| crystal | symmetry | system | method | remark | result |
|---|---|---|---|---|---|
| InAs | - | substitutional Ag on the In site, in the growth that favours it most, with chemical potentials relative to the elements of 0 eV for Ag and -0.72 eV for In | r2SCAN+rVV10 with HSE06 band edges | not checked against measurements | formation energy in the 0 charge state with the Fermi level at the valence band maximum 1.93 eV; formation energy in the -1 charge state with the Fermi level at the valence band maximum 2.10 eV; ΔHf (EF = E_VBM + Eg/2) 1.89 eV |
| cubic Al₃GaP₄ | P4̄3m | substitutional Bi on the P site, an ordered alloy, in the growth that favours it most, with chemical potentials relative to the elements of 0 eV for Bi and -1 eV for P | r2SCAN with HSE06 band edges | not checked against measurements | formation energy in the +2 charge state with the Fermi level at the valence band maximum 0.93 eV; formation energy in the +1 charge state with the Fermi level at the valence band maximum 0.88 eV; formation energy in the 0 charge state with the Fermi level at the valence band maximum 1.19 eV; ΔHf (EF = E_VBM + Eg/2) 1.19 eV |
| monoclinic WO₃ | P2₁/c | substitutional Ru on the W site, in the growth that favours it most, with chemical potentials relative to the elements of -1.39 eV for Ru and -5.96 eV for W | r2SCAN with HSE06 band edges | not checked against measurements | formation energy in the +2 charge state with the Fermi level at the valence band maximum -0.22 eV; formation energy in the +1 charge state with the Fermi level at the valence band maximum 0.90 eV; formation energy in the 0 charge state with the Fermi level at the valence band maximum 2.18 eV; formation energy in the -1 charge state with the Fermi level at the valence band maximum 3.75 eV; formation energy in the -2 charge state with the Fermi level at the valence band maximum 5.90 eV; ΔHf (EF = E_VBM + Eg/2) 2.18 eV |
| InSb | - | substitutional C on the Sb site, in the growth that favours it most, with chemical potentials relative to the elements of 0 eV for C and -0.41 eV for Sb | r2SCAN+rVV10 with HSE06 band edges | an unsure finite-size correction; not checked against measurements | formation energy in the -1 charge state with the Fermi level at the valence band maximum 3.16 eV; ΔHf (EF = E_VBM + Eg/2) 2.98 eV |
| ZrO2 | P42/nmc | interstitial Mg, in the growth that favours it most, with chemical potentials relative to the elements of -0.61 eV for Mg | r2SCAN with HSE06 band edges + a polaron self-interaction correction | a lower state may be missing; not checked against measurements | formation energy in the +1 charge state with the Fermi level at the valence band maximum -0.57 eV |
| In3AlAs4 | P-43m | Hf on In's site, an ordered alloy, in the growth that favours it most, with chemical potentials relative to the elements of -1.63 eV for Hf and 0 eV for In | r2SCAN+rVV10 with HSE06 band edges + a hydrogenic model with r2SCAN's band mass | not checked against measurements | formation energy in the 0 charge state with the Fermi level at the valence band maximum 1.90 eV |
| triclinic ZrHfO₄ | P1̄ | substitutional Si on the O site, an ordered alloy, on the 2i site with 1 Hf + 2 Zr + 1 O neighbours at a mean 2.20 Å, in the growth that favours it most, with chemical potentials relative to the elements of -0.02 eV for Si and -4.64 eV for O | r2SCAN with HSE06 band edges | an unsure finite-size correction; not checked against measurements | formation energy in the +6 charge state with the Fermi level at the valence band maximum -14.57 eV; formation energy in the +5 charge state with the Fermi level at the valence band maximum -11.54 eV; formation energy in the +4 charge state with the Fermi level at the valence band maximum -9.60 eV; ΔHf (EF = E_VBM + Eg/2) 1.16 eV |
| wurtzite BeO | P6₃mc | Si at an interstitial site, with the pure elements as reservoirs | HSE | a lower state may be missing; not checked against measurements | formation energy in the -2 charge state with the Fermi level at the valence band maximum 26.52 eV |
| rutile SnO2 | P42/mnm | Li on Sn's site, in the growth that favours it most, with chemical potentials relative to the elements of -2.83 eV for Li and -3.41 eV for Sn | r2SCAN with HSE06 band edges | not checked against measurements | formation energy in the -1 charge state with the Fermi level at the valence band maximum 7.67 eV; formation energy in the -2 charge state with the Fermi level at the valence band maximum 9.20 eV; ΔHf (EF = E_VBM + Eg/2) 6.25 eV |
| α-quartz GeO2 | P3121 | Ru on Ge's site, with the pure elements as reservoirs | HSE | a hybrid suits this metal reservoir poorly; not checked against measurements | formation energy in the -2 charge state with the Fermi level at the valence band maximum 14.86 eV |
| A-type La₂O₃ | - | Al at an interstitial site, in the growth that favours it most, with chemical potentials relative to the elements of -0.43 eV for Al | r2SCAN with HSE06 band edges | a lower state may be missing; not checked against measurements | formation energy in the +3 charge state with the Fermi level at the valence band maximum -7.92 eV; formation energy in the +1 charge state with the Fermi level at the valence band maximum 0.27 eV; ΔHf (EF = E_VBM + Eg/2) 0.00 eV |
| anatase TiO2 | I41/amd | C on O's site, in the growth that favours it most, with chemical potentials relative to the elements of 0 eV for C and -3.96 eV for O | r2SCAN with HSE06 band edges | an unsure finite-size correction; not checked against measurements | formation energy in the +6 charge state with the Fermi level at the valence band maximum -14.86 eV; ΔHf (EF = E_VBM + Eg/2) -3.97 eV |